| Crystal | Space group | Functional | Remark | Excess enthalpy over a mechanical mixture of P6/mmm LaRh2Zn3 and P6/mmm LaRh2In3 [meV per atom] |
|---|---|---|---|---|
| LaRh2ZnIn2 | Cccm | HSE06 hybrid DFT | doubtful: the cell and its end members may not have kept one structure | 4.361 |